Simulation summary

Task: estimate the PBE+D3(BJ) result for a neutral Si-on-C antisite in Si4C3Ge (P63mc) (32-atom cell).
Answer: calculated gap between filled and empty levels 0.000 eV